Relaxed structures from a DFT study of the aqueous equilibrium [Cd(C2H7NO)(H2O)4]²⁺ + C2H7NO ⇌ [Cd(C2H7NO)2(H2O)2]²⁺ + 2 H2O; ligand, in any protonation state: ethanolamine

They can include metastable forms and fragments. Learned potentials proposed many of the starting structures.

A dissolved species (4 C, 1 Cd, 20 H, 2 N and 5 O atoms, charge +2, singlet), relaxed in B3LYP-D4 in a continuum of water:
32
pbc="F F F"
Cd 0.331 -0.873 -0.508
N -0.09 -2.177 1.322
C -0.7 -1.356 2.388
C -1.876 -0.555 1.844
O -1.512 0.245 0.716
H -0.712 -2.951 1.067
H 0.779 -2.602 1.65
H -1.05 -1.979 3.227
H 0.074 -0.674 2.772
H -2.667 -1.237 1.495
H -2.294 0.077 2.644
N 0.477 0.909 -1.93
C -0.217 2.183 -1.624
C 0.425 2.983 -0.507
O 0.3 2.319 0.764
H 0.111 0.543 -2.813
H 1.47 1.094 -2.106
H -0.215 2.832 -2.516
H -1.265 1.958 -1.379
H 1.494 3.152 -0.726
H -0.076 3.962 -0.457
O 2.083 0.237 0.801
O -1.216 -1.987 -1.983
O 1.967 -2.257 -1.555
H -2.103 -1.595 -1.923
H 2.192 -0.169 1.675
H 1.795 -2.374 -2.504
H 0.427 2.967 1.474
H 1.568 1.063 0.96
H -1.341 -2.92 -1.744
H -1.015 1.048 0.986
H 2.856 -1.867 -1.51

A dissolved species (4 C, 1 Cd, 18 H, 2 N and 4 O atoms, charge +2, singlet), relaxed in B3LYP-D4 in a continuum of water:
29
pbc="F F F"
Cd 0.559 0.391 -0.186
N -0.677 0.381 -2.093
C -1.522 -0.831 -2.159
C -0.708 -2.075 -1.852
O -0.17 -1.946 -0.527
H -1.258 1.222 -2.13
H -0.056 0.426 -2.906
H -2.327 -0.723 -1.416
H -1.986 -0.945 -3.151
H 0.115 -2.186 -2.579
H -1.355 -2.964 -1.914
N 1.151 0.05 1.979
C 0.171 0.672 2.897
C -1.25 0.34 2.48
O -1.464 0.857 1.157
H 1.212 -0.957 2.153
H 2.086 0.428 2.148
H 0.326 0.336 3.935
H 0.322 1.761 2.866
H -1.958 0.802 3.186
H -1.408 -0.751 2.483
O 2.645 -0.067 -1.258
O 1.21 2.69 -0.177
H 0.519 -2.613 -0.385
H -2.254 0.45 0.769
H 3.398 -0.035 -0.646
H 2.661 -0.965 -1.628
H 1.563 2.974 -1.036
H 0.456 3.279 -0.009

A dissolved species (4 C, 1 Cd, 22 H, 2 N and 6 O atoms, charge +2, singlet), relaxed in B3LYP-D4 in a continuum of water:
35
pbc="F F F"
Cd -0.126 0.518 0.959
N -0.36 2.466 -0.246
C -1.083 2.455 -1.535
C -0.556 1.399 -2.485
O 0.837 1.622 -2.716
H -0.802 3.141 0.383
H 0.592 2.812 -0.393
H -2.144 2.241 -1.338
H -1.022 3.448 -2.012
H -0.713 0.392 -2.063
H -1.123 1.459 -3.43
N 1.458 -0.612 -0.32
C 1.113 -1.816 -1.107
C 0.898 -3.061 -0.27
O -0.295 -2.96 0.529
H 1.75 0.125 -0.969
H 2.274 -0.807 0.267
H 1.924 -2.049 -1.818
H 0.21 -1.602 -1.698
H 0.806 -3.922 -0.949
H 1.766 -3.233 0.392
O -1.679 1.424 2.572
O 0.12 -1.223 2.592
O 1.524 1.636 2.342
O -1.978 -0.806 0.232
H 2.219 2.063 1.817
H -0.604 -1.226 3.238
H -2.246 -0.605 -0.678
H -1.283 1.47 3.458
H 1.165 0.941 -3.322
H -0.578 -3.848 0.795
H -0.049 -1.996 2.001
H -2.457 0.853 2.678
H -1.551 -1.692 0.193
H 1.993 0.995 2.901

A dissolved species (4 C, 1 Cd, 16 H, 2 N and 3 O atoms, charge +2, singlet), relaxed in B3LYP-D4 in a continuum of water:
26
pbc="F F F"
Cd 0.495 -0.038 0.375
N 1.181 1.941 -0.426
C 1.512 1.813 -1.864
C 0.429 1.048 -2.602
O 0.319 -0.258 -2.006
H 1.992 2.28 0.098
H 0.44 2.636 -0.29
H 1.633 2.803 -2.332
H 2.468 1.276 -1.944
H -0.538 1.571 -2.526
H 0.701 0.952 -3.664
N -0.168 -1.027 2.275
C -1.607 -0.789 2.525
C -2.416 -1.011 1.261
O -1.921 -0.112 0.254
H 0.021 -2.031 2.198
H 0.393 -0.689 3.061
H -1.987 -1.454 3.316
H -1.723 0.251 2.864
H -3.479 -0.805 1.46
H -2.313 -2.051 0.911
O 2.418 -1.371 0.096
H -0.495 -0.692 -2.305
H -2.265 -0.363 -0.617
H 2.468 -1.738 -0.802
H 2.443 -2.142 0.686

A dissolved species (4 C, 1 Cd, 20 H, 2 N and 5 O atoms, charge +2, singlet), relaxed in B3LYP-D4 in a continuum of water:
32
pbc="F F F"
Cd 0.343 -0.88 -0.507
N -0.082 -2.186 1.32
C -0.693 -1.365 2.387
C -1.871 -0.566 1.843
O -1.508 0.233 0.713
H -0.703 -2.96 1.066
H 0.787 -2.611 1.649
H -1.043 -1.989 3.226
H 0.079 -0.682 2.771
H -2.661 -1.25 1.494
H -2.289 0.066 2.641
N 0.491 0.902 -1.929
C -0.208 2.174 -1.626
C 0.429 2.977 -0.508
O 0.303 2.314 0.764
H 0.129 0.537 -2.814
H 1.483 1.089 -2.1
H -0.205 2.822 -2.518
H -1.256 1.947 -1.383
H 1.498 3.149 -0.723
H -0.076 3.954 -0.459
O 2.084 0.235 0.808
O -1.23 -1.984 -1.963
O 1.97 -2.27 -1.56
H -2.03 -1.444 -2.073
H 2.184 -0.17 1.684
H 1.783 -2.397 -2.504
H 0.426 2.963 1.474
H 1.565 1.06 0.961
H -1.547 -2.821 -1.585
H -1.014 1.039 0.983
H 2.862 -1.888 -1.531

A dissolved species with 12 outer waters (4 C, 1 Cd, 42 H, 2 N and 16 O atoms, charge +2, singlet), relaxed in B3LYP-D4 in a continuum of water:
65
pbc="F F F"
Cd -0.116 0.497 -0.503
N -1.154 0.649 -2.529
C -1.983 -0.538 -2.814
C -1.231 -1.811 -2.471
O -0.88 -1.787 -1.082
H -1.721 1.499 -2.552
H -0.434 0.765 -3.246
H -2.893 -0.471 -2.202
H -2.287 -0.576 -3.873
H -0.312 -1.891 -3.075
H -1.868 -2.685 -2.684
N 0.269 0.49 1.717
C -0.453 1.608 2.356
C -1.931 1.567 2.007
O -2.099 1.602 0.584
H -0.03 -0.4 2.132
H 1.274 0.573 1.879
H -0.352 1.574 3.453
H -0.009 2.552 2.006
H -2.439 2.429 2.47
H -2.388 0.644 2.398
O 2.003 -0.344 -1.209
O 0.819 2.694 -0.86
H -0.074 -2.351 -0.928
H -2.931 1.105 0.351
H 2.69 -0.043 -0.561
H 1.945 -1.322 -1.102
H 1.252 2.581 -1.743
H 0.029 3.28 -0.961
O 2.24 1.839 -3.023
H 2.196 0.957 -2.601
H 3.103 2.204 -2.72
O -4.111 -4.585 0.543
H -4.604 -4.697 -0.285
H -3.503 -5.341 0.565
O 4.535 2.943 -1.889
H 5.357 2.441 -2.004
H 4.32 2.846 -0.946
O 1.496 -3.005 2.035
H 0.599 -2.711 2.316
H 2.108 -2.289 2.332
O 3.263 -1.041 2.817
H 2.915 -0.474 3.521
H 3.455 -0.429 2.065
O -4.261 0.095 0.202
H -3.827 -0.78 0.377
H -4.593 0.04 -0.707
O -1.575 3.961 -0.704
H -1.894 3.147 -0.244
H -2.122 4.036 -1.5
O -0.995 -2.057 2.768
H -1.376 -2.304 3.623
H -1.73 -2.135 2.108
O 3.761 0.572 0.651
H 3.474 1.511 0.812
H 4.694 0.618 0.392
O -2.834 -2.147 0.754
H -3.273 -3.023 0.646
H -2.151 -2.089 0.04
O 2.714 3.011 1.053
H 2.01 3.013 0.357
H 3.224 3.823 0.914
O 1.45 -2.971 -0.617
H 1.731 -3.821 -0.987
H 1.509 -3.048 0.381

A dissolved species with 12 outer waters (4 C, 1 Cd, 44 H, 2 N and 17 O atoms, charge +2, singlet), relaxed in B3LYP-D4 in a continuum of water:
68
pbc="F F F"
Cd 0.148 -0.224 -0.399
N -0.166 -1.374 1.527
C -0.838 -0.55 2.549
C -2.116 0.071 2.002
O -1.886 0.817 0.805
H -0.731 -2.201 1.299
H 0.732 -1.714 1.881
H -1.094 -1.146 3.441
H -0.142 0.242 2.863
H -2.837 -0.717 1.736
H -2.574 0.712 2.772
N -0.141 1.423 -1.956
C -0.866 2.68 -1.662
C -0.194 3.551 -0.616
O -0.23 2.955 0.687
H -0.644 0.933 -2.7
H 0.774 1.657 -2.364
H -0.945 3.285 -2.581
H -1.888 2.432 -1.344
H 0.855 3.746 -0.902
H -0.722 4.517 -0.589
O 1.806 1.174 0.728
O -1.362 -1.636 -1.657
O 1.94 -1.331 -1.484
H -2.188 -1.093 -1.66
H 2.077 0.826 1.618
H 1.587 -1.519 -2.391
H -0.193 3.673 1.376
H 1.191 1.933 0.875
H -1.541 -2.414 -1.059
H -1.413 1.669 0.972
H 2.655 -0.653 -1.561
O 0.458 -1.776 -3.693
H 0.489 -2.645 -4.119
H -0.312 -1.811 -3.075
O -0.229 4.921 2.498
H -0.697 5.657 2.032
H 0.655 5.267 2.694
O -1.694 -3.629 0.103
H -2.525 -4.153 0.054
H -0.952 -4.274 0
O 2.56 -3.475 0.034
H 3.406 -3.84 -0.266
H 2.376 -2.701 -0.559
O 3.585 0.823 -1.267
H 4.512 0.822 -0.987
H 3.048 1.068 -0.471
O -3.459 0.088 -1.316
H -3.512 0.791 -1.981
H -2.962 0.488 -0.564
O -1.571 6.868 1.087
H -2.503 6.946 1.349
H -1.603 6.578 0.161
O 2.473 2.312 -3.291
H 2.98 1.795 -2.623
H 2.61 1.841 -4.126
O -4.062 -5.09 -0.053
H -4.527 -5.151 0.796
H -4.708 -4.685 -0.654
O 0.49 -5.277 -0.129
H 0.545 -5.718 -0.991
H 1.259 -4.656 -0.11
O 2.661 0.129 3.069
H 2.033 0.31 3.785
H 2.63 -0.851 2.943
O 2.67 -2.568 2.613
H 2.641 -2.929 1.692
H 2.181 -3.201 3.16

A dissolved species with 12 outer waters (4 C, 1 Cd, 46 H, 2 N and 18 O atoms, charge +2, singlet), relaxed in B3LYP-D4 in a continuum of water:
71
pbc="F F F"
Cd 0.246 0.272 -0.49
N 0.599 1.377 1.44
C 0.166 2.79 1.415
C -1.257 2.938 0.908
O -1.347 2.45 -0.436
H 1.59 1.319 1.678
H 0.086 0.879 2.174
H 0.853 3.349 0.766
H 0.223 3.232 2.424
H -1.538 4.004 0.944
H -1.954 2.377 1.547
N -0.391 -0.439 -2.541
C -0.685 -1.872 -2.79
C 0.546 -2.735 -3.002
O 1.293 -2.938 -1.797
H -1.24 0.101 -2.725
H 0.295 -0.106 -3.225
H -1.284 -2.259 -1.953
H -1.293 -1.966 -3.704
H 0.209 -3.71 -3.385
H 1.197 -2.275 -3.768
O 1.568 2.173 -1.587
O 0.357 -1.997 0.56
O -2.079 -0.368 0.273
O 2.503 -0.606 -1.16
H -2.279 2.177 -0.61
H 1.875 -3.732 -1.9
H 1.995 1.797 -2.389
H 1.018 2.932 -1.891
H 0.716 -2.491 -0.213
H 1.072 -1.976 1.239
H -2.313 -1.32 0.266
H -2.831 0.138 -0.106
H 3.102 -0.566 -0.381
H 2.265 -1.547 -1.328
O -3.877 1.481 -0.616
H -4.419 1.801 0.156
H -4.456 1.492 -1.392
O 2.826 0.659 -3.53
H 3.739 0.908 -3.737
H 2.882 0.103 -2.714
O -0.228 4.18 -2.175
H -0.624 4.122 -3.057
H -0.789 3.604 -1.596
O -0.011 -1.638 4.104
H 0.809 -1.602 3.563
H -0.272 -2.571 4.095
O 2.855 -5.124 -2.118
H 2.817 -5.733 -1.363
H 3.796 -4.905 -2.207
O 3.465 2.564 0.345
H 4.237 2.987 -0.059
H 2.797 2.485 -0.383
O -2.126 -3.119 0.647
H -1.186 -2.845 0.771
H -2.458 -3.303 1.538
O 2.271 -1.669 2.489
H 2.834 -2.424 2.719
H 2.875 -1.004 2.075
O 3.918 0.017 1.111
H 3.811 0.982 0.89
H 4.869 -0.13 1.221
O -4.305 0.847 3.719
H -4.845 0.053 3.852
H -3.395 0.51 3.505
O -5.146 2.347 1.592
H -6.113 2.305 1.571
H -4.877 1.784 2.364
O -1.82 0.111 2.98
H -1.906 -0.095 2.02
H -1.234 -0.581 3.366
